Calculated properties

crystal	space group	case	method	remark	result
bond-breaking step that turns adsorbed CH$_3$C into adsorbed CH$_2$C plus hydrogen adatom on Al/Co-terminated CoAl(110)	-	-	harmonic transition-state theory on RPBE//rev-vdW-DF2	-	log10 of the forward rate constant in s⁻¹ (200 °C) 4.4; log10 of the forward rate constant in s⁻¹ (300 °C) 5.8; log10 of the forward rate constant in s⁻¹ (400 °C) 6.7; log10 of the backward rate constant in s⁻¹ (300 °C, per site at unit coverages) 5.1
amorphous SiOCN network in which 11% of the atoms are hydrogen (simulation cell Si$_{40}$O$_{40}$N$_{18}$C$_{10}$H$_{14}$)	-	one Ar atom, at one cell's bottleneck, in a ring of 8 Si, 1 C, 2 N and 5 O atoms, centred 2.12 Å from the nearest atom of the undisturbed glass, closest contact Ar to H 2.34 Å	rev-vdW-DF2 on r2SCAN+rVV10 geometries	not checked against measurements; the glass is a bond-switching model	barrier to permeation (highest point of the easiest path through the glass, relative to the free gas) 0.57 eV; barrier to diffusion (highest point of the easiest path through the glass, relative to the lowest site) 0.80 eV
LaNiSn2	Cmcm	r2SCAN structure, axes a < c < b	r2SCAN+SOC	-	ballistic conductance per area (across the (111) plane) 0.434 ×10¹⁵ S/m²
beta-Si3N4	P63/m	C on N's site next to C on Si's site, charge 0, spin 1/2, on the N site with 3 Si at a mean 1.73 Å, about Cs symmetry, nucleus: Si with 3 N at 1.72 to 1.75 Å and 1 C at 1.86 Å, 1.86 Å from the atom with the most spin	r2SCAN on HSE06 geometries	the isotropic part lacks core polarization	isotropic ²⁹Si hyperfine coupling a 40.7 MHz; axial ²⁹Si hyperfine coupling b (A∥ = a + 2b) -1.72 MHz
LaSi2	I41/amd	La-Si divacancy	DFT (PBEsol)	not checked against measurements	binding energy (positive if they attract) (Si vacancy and La vacancy) 0.00 eV
AlB2-type CaGa$_2$	P6/mmm, hexagonal	r2SCAN structure	r2SCAN+SOC + Boltzmann transport with a constant relaxation time	the same calculation in r2SCAN missed its lab check on Hall coefficients for a constant mean free path; the lattice has imaginary phonons at 295 K in one or more functionals; a component's sign depends on the scattering that is assumed	ordinary weak-field Hall coefficient at 295 K (negative if electron-like) (field along a) -1.42 ×10⁻¹⁰ m³/C; ordinary weak-field Hall coefficient at 295 K (negative if electron-like) (field along c) 13.2 ×10⁻¹⁰ m³/C; ordinary weak-field Hall coefficient at 295 K (negative if electron-like) (averaged over directions) 3.44 ×10⁻¹⁰ m³/C
interstitial H near the interface of Al2O3 on GaN(0001)	-	1.3 Å into the GaN from interface 1, the Ga face, (0001), of GaN against Al2O3, bonded to 1 N at charge +1, bonded to 1 Ga at charge -1	hybrid DFT (HSE06)	one site in one model; its depth differs with its charge	net spin moment (charge state -1) 0.00 μB; length of the H atom's shortest bond, to Ga (charge state -1) 1.768 Å; intrinsic atomic orbital (IAO) charge of the H atom (charge state -1) -0.20 e
shorted FeCAP made of (001)-oriented Pca21 Hf$_{0.5}$Zr$_{0.5}$O$_2$ and Mo(110) electrodes	-	8 cation planes thick, ordered alloy, bcc Mo strained to fit the film, abrupt single-domain model, polarization counted from cubic fluorite, polarized from bottom to top, with one O vacancy between cation planes 6 and 7 from the bottom, on a site that is threefold in the bulk, one per 79 Å², neutral cell, planes counted from the interface that the polarization points away from	r2SCAN+rVV10	not checked against measurements	defect-induced band shift relative to the Fermi level in cation plane 1 0.00 eV; defect-induced band shift relative to the Fermi level in cation plane 2 -0.01 eV; defect-induced band shift relative to the Fermi level in cation plane 3 -0.01 eV; defect-induced band shift relative to the Fermi level in cation plane 4 -0.01 eV; defect-induced band shift relative to the Fermi level in cation plane 5 -0.01 eV; defect-induced band shift relative to the Fermi level in cation plane 6 -0.03 eV